Calculated properties

Task: estimate the r²SCAN ΔSCF on r²SCAN+rVV10 geometries result for a surface O atom (bonded to 3 Hf, and to W of the adsorbate; 1.2 Å below the adsorbate-free surface's top heavy atom) beside reacted W(NtBu)2(NMe2)2 (turned into C12H31N4OW (with OH from the slab, on Hf and O)) on hydroxylated m-HfO₂(-111) slab with 2.3 singly coordinated and 2.3 bridge-bonded OH groups per nm² of surface (0.57 nm⁻² coverage) (remark: its lab check passed, but had no case like this; other products may be lower).
Answer: E_B(O 1s) (adsorbate-free surface E_vac = 0, calibrated to one experimental line) 535.17 eV, O 1s core-level shift with respect to the substrate line -0.04 eV, initial-state part of BE(O 1s) − BE(substrate O 1s) -0.01 eV and final-state relaxation term in BE(O 1s) − BE(substrate O 1s) -0.03 eV

Q: What does harmonic transition-state theory on optB88-vdW//rev-vdW-DF2 give for HCOOH* dissociation to CHOH* + O* on (CH₃)₃CN/Mo(321) with 3.0 (CH₃)₃CN species/nm² (1.67 nm² of surface per periodic cell) (remark: the same calculation in rev-vdW-DF2 missed its lab check on clean surfaces' barriers; the layer has a lower arrangement that the search missed; counts from the reactant's rearranged layer; the search may have missed a lower arrangement of the layer; any barrier to entering the layer is left out)?
A: The log10 of the reactive sticking probability at 300 °C, assuming no blocking by the layer is 0.0.

Q: What does r²SCAN+rVV10//rev-vdW-DF2 give for CH₃CH₂I on Ru(0001) with 5.9 preadsorbed Cl atoms per nm² (1.02 nm² of surface per periodic cell) (remark: the same calculation in rev-vdW-DF2 missed its lab check on clean surfaces)?
A: The ΔE_ads (negative for stable adsorption) is -1.30 eV and the adsorption energy difference from the bare surface (positive if weaker) is 0.34 eV.

Q: What does rev-vdW-DF2//r²SCAN+rVV10 give for the etch step (*N)2(*NH)SiF + HCl(g) → (*N)2SiClF···*NH2 (HCl adding across the Si-N back bond (to *NH)) on β-Si3N4(0001) with 6.0 NH2 and 6.0 NH per nm² (1.50 nm² cell) (remark: not checked against measurements; a proton is already shared or passed in the adsorbed state)?
A: The adsorption energy before reaction (negative if bound) is -1.00 eV.

Task: estimate the harmonic transition-state theory on rev-vdW-DF2 result for the elementary step *HCOOH → *CHOH + *O on Ir(211) in the presence of 1.6 adsorbed MeCp per nm² (1.82 nm² of surface per periodic cell) (remark: this method missed its lab check on clean surfaces' barriers; any barrier to entering the layer is left out).
Answer: log10 of the reactive sticking probability at 300 °C, assuming no blocking by the layer -0.2

Q: What does HSE06 give for Cu on Y's site in cubic Y2O3 in Ia-3 (charge -1, spin 1/2, on the Y site with 6 O at a mean 2.28 Å, about C1 symmetry, nucleus: Y with 6 O at 2.24 to 2.32 Å, 3.29 Å from the atom with the most spin) (remark: hardly checked against measurements for such a metal; the isotropic part lacks core polarization)?
A: The A_iso(⁸⁹Y) is 1.18 MHz and the ⁸⁹Y dipolar hyperfine coupling constant T (A∥ = A_iso + 2T) is -0.13 MHz.

Task: estimate the HSE06 result for a fluorine–lithium defect pair (F_O–Li_Ga) in beta-Ga₂O₃ in C2/m (charge +1, spin 1, on the Ga site with 4 O at a mean 1.84 Å and the O site with 3 Ga at a mean 1.91 Å, about Cs symmetry, nucleus: Li with 3 O at 1.83 to 1.93 Å and 1 F at 1.88 Å, part of the defect, 1.93 Å from the atom with the most spin).
Answer: A(⁷Li) principal value (smallest in magnitude) -0.60 MHz, A(⁷Li) principal value (middle in magnitude) -2.93 MHz and largest-magnitude principal value of the ⁷Li hyperfine tensor -5.45 MHz

Task: estimate the LAK on r²SCAN geometries result for an O atom (bonded to 4 Zn; 2.47 Å from the defect) at an O vacancy holding two H (charge 0; as two H on metals; the missing O was bonded to 1 Ga and 3 Zn; nearest metals Zn at 2.0 Å, Ga at 2.2 Å, Zn at 2.3 Å, Zn at 2.3 Å and Ga at 3.3 Å) in amorphous oxide of Ga and Zn in the atomic ratio 1:2 (remark: such values missed their lab check; a learned potential made the glass).
Answer: ¹⁷O quadrupole coupling C_Q (eQV_zz/h) -1.46 MHz

Task: estimate the r²SCAN+rVV10 result for the band of the bend of OH bonded to Si and Y (one mode per cell) at the reacting site before the step Y-O-H* + HfCl4 → Y-O-HfCl3* + HCl (earlier: YCp3 binds at O-H and loses Cp as CpH, then H2O replaces the grafted group's Cp with OH, releasing CpH (twice)) on OH-terminated α-cristobalite SiO₂(101) with 4.9 single Si-OH groups per nm² (cell covering 1.6 square nanometres) (remark: such values missed their lab check in r2SCAN+rVV10; one OH had gained or lost an atom beforehand, which the equation doesn't show; noisy force constants).
Answer: harm. freq. 919 cm^-1

Task: estimate the HISS result for the O interstitial near the interface between HfO₂/SiO₂ and Si₀.₅Ge₀.₅(001) strained to Si (depth 0.1 Å into a-SiO₂ above interface 1, the upper Si₀.₅Ge₀.₅(001) face, Si coordination 2 at charge 0 and 2 at charge -2) (remark: one site in one model; the defect moves or rebonds away from this site; not converged with the cell's size; the same calculation in HSE06 missed its lab check).
Answer: Hubbard U of the defect level, U_eff, with q = -1 as the middle charge state -1.16 eV

Task: estimate the HSE06 result for a substitutional iodine impurity at the selenium site (I_Se) in monoclinic As₂Se₃ in P2₁/c (occupying 4e with 2 As neighbours at an average 2.43 Å) (remark: a charge may not be stable; this method missed its lab check on levels).
Answer: ZPL position for hole capture by a center of charge 0 1.16 eV, lattice relaxation energy for hole capture by the 0 charge state 0.46 eV, ⟨ħω⟩ (h⁺ capture, initial q = 0) 11 meV, lower limit on the Huang–Rhys factor for hole capture by a center of charge 0 40.8, classical energy barrier for hole capture by multiphonon emission at charge 0 0.27 eV and emission peak energy for radiative hole capture in charge state 0 0.71 eV

Q: What does LAK on r²SCAN geometries give for an O atom (bonded to 4 Zn at 1.89 to 2.04 Å) in amorphous oxide of Ga and Zn in the atomic ratio 1:5 (no defects, quench #4) (remark: such values missed their lab check; a learned potential made the glass)?
A: The ¹⁷O quadrupole coupling C_Q (eQV_zz/h) is 1.83 MHz.

Q: What does LAK on r²SCAN geometries give for an In atom (bonded to 5 O; 3.71 Å from the defect) at an O vacancy holding one H (charge -1; as H on metal; the missing O was bonded to 2 In and 2 Zn; nearest metals Zn at 2.1 Å, Zn at 2.2 Å, In at 2.5 Å, In at 2.5 Å and In at 3.2 Å) in amorphous oxide of In and Zn in the atomic ratio 2:1 (remark: such values missed their lab check, which had only other elements; a learned potential made the glass; the structure isn't a minimum in HSE06; it may ionize in a larger cell; metals trap two of the electrons, and in HSE06 such forms are almost never as stable as charge +1; includes a lasting rearrangement of the glass)?
A: The C_Q (e²qQ/h) of ¹¹⁵In is 149 MHz.

Q: What does r²SCAN+rVV10 on r²SCAN geometries give for one impact of a neutral 35 eV Ar atom on (100)-oriented silicon with 13.5 × 10¹⁴ fluorine atoms/cm² added to its bare p(2×2) asymmetric-dimer surface (impinging along the normal, aimed 0.1 Å from the highest Si, with the line 1.30 Å from an F atom 0.8 Å over the top and 1.50 Å from an F atom 0.6 Å over the top, surface at 0 K) (remark: not checked against measurements; one trajectory, not a mean)?
A: The lasting change in total energy on going from the undisturbed target and free incident particle to the relaxed target plus any departed particles at rest is 2.51 eV.

Task: estimate the r²SCAN+rVV10 result for an adatom of Ti on free-standing monolayer MoS2 (2H) under 2% biaxial tension (remark: such values missed their lab check).
Answer: ε(2+/+) − E_v -0.07 eV, E_c − ε(2+/+) 1.36 eV, ε(+2/+1) vs. vacuum -6.08 eV, ε(+/0) − E_v 0.35 eV, E_c − ε(+/0) 0.94 eV and ε(+1/0) vs. vacuum -5.67 eV

Task: estimate the ωB97M-V/SMD//B3LYP-D4 result for first intermediate, Si-N cleavage of Si(NHSiH₃)₂(NH₂)-NHSiH₃ (silicon nitride cluster) by H₃PO₄ + H₃O⁺ in water (3 further explicit waters, etchant at 1 mol/L, its parts already together, associative path; at this point: adduct).
Answer: Si-N WBO (bond to leaving group) 0.72, intrinsic atomic orbital (IAO) charge on the Si center 1.71 e, leaving N atom charge (IAO) -1.16 e and Wiberg bond index of the newly formed Si–O bond 0.40

Q: What does optB86b-vdW give for the 2D heterojunction of monolayer MoSe₂ and polar α-In₂Se₃-structured monolayer Ga₂Se₃ ((2×2)/(√3×√3)R30° supercell, polar layer strained to match, polarization pointing toward MoSe₂ on its tetrahedral side) (remark: not checked against measurements; sensitive to the choice of valence shells)?
A: The E_b is 18.25 meV/Å² and the interlayer separation measured between the facing planes of atoms is 3.470 Å.

Task: estimate the HSE06 result for Cl on O's site next to Ga on Al's site in alpha-Al2O3 in R-3c (charge 0, spin 1/2, about C1 symmetry, nucleus: O with 3 Al at 1.83 to 1.93 Å and 1 Ga at 1.98 Å, 1.98 Å from the atom with the most spin) (remark: this charge is never the stable one).
Answer: ¹⁷O Fermi contact term -131 MHz, uniaxial hyperfine constant b of the oxygen-17 nucleus (A∥ = a + 2b) -16.5 MHz, Voronoi spin population of the atom 0.103 electrons, l = 0 projected spin population in the atom's PAW sphere 0.014 electrons and p-orbital spin population in the atom's PAW sphere 0.076 electrons

Task: estimate the HSE06 on r²SCAN geometries result for an O atom (of a hydroxyl; neighbours In at 2.18 Å (which has 5 O), In at 2.22 Å (6 O), In at 2.55 Å (6 O); H at 0.971 Å; 0.97 Å from the defect) at interstitial H (charge +1; as a hydroxyl; nearest metals In at 2.6 Å, In at 2.7 Å, In at 2.7 Å, Zn at 2.9 Å and Ga at 2.9 Å) in amorphous multicomponent oxide with In, Ga and Zn cations in a mole ratio of 5:1:6 (remark: such values missed their lab check; a learned potential made the glass; includes a lasting rearrangement of the glass).
Answer: ¹⁷O quadrupole coupling C_Q (eQV_zz/h) -5.87 MHz and asymmetry parameter of the nuclear quadrupole interaction 0.75

Task: estimate the r²SCAN on PBEsol geometries result for Ta-site Ru at an edge dislocation with b ∥ ⟨100⟩ in cubic Ta in Im-3m (dislocation with b = ⟨100⟩ lying along ⟨011⟩ in the (011) slip plane, defect–image distance 9.3 Å along the line) (remark: this method missed its lab check).
Answer: binding energy to the dislocation (positive = attractive) 0.73 eV

Task: estimate the HSE06 result for a regular Si-Si bond with added H and Cl near the interface of Si4O5N2 on Si(001) (1.0 Å into the Si from interface 1) (remark: one site in one model; one charge is only metastable; the defect moves or rebonds away from this site; its rebonding leaves an atom further out short of a bond; this method missed its lab check).
Answer: E_t − E_v (0/-1), Si 2.13 eV

Q: What does HSE06 give for a substitutional palladium impurity at the zirconium site (Pd_Zr) in ordered Hf₀.₅Zr₀.₅O₂ in P-1 (ordered alloy) (remark: less sure for a partly filled d or f shell; a charge may not be stable; the host's gap may be too narrow)?
A: The ε(0/-) − E_v is 2.29 eV, the E_c − ε(0/-) is 3.16 eV, the ε(-/2-) − E_v is 2.42 eV and the E_c − ε(-/2-) is 3.03 eV.

Task: estimate the PBE0-D4//rev-vdW-DF2 result for solid Fe(C8H13SeSi)(C5H5) (C8H13SeSi has SMILES C[Si](C)(C)[Se]c1ccc[cH-]1) (molecular crystal, space group Pnma, Z = 4) (remark: the same calculation in rev-vdW-DF2 missed its lab check on differences between like compounds).
Answer: electronic sublimation energy (no vibrational corrections) 104.8 kJ/mol, ΔH_subl at T = 298 K 99.8 kJ/mol and DFT-D4 dispersion term in the electronic sublimation energy 114.4 kJ/mol

Task: estimate the PBEsol result for Mn substituting for Ni at the (011) twin boundary in MnP-type NiSi (1.51 solute atoms per nm²) (remark: not checked against measurements).
Answer: minimum E_seg with respect to an equivalent bulk NiSi site (negative if bound) -0.11 eV